First-principles data

Crystal, Space group, Theory, Incompressibility [GPa]
alpha-TiAu, -, r2SCAN, 156
orthorhombic CuZn2GaTe4, Pmn21, r2SCAN, 52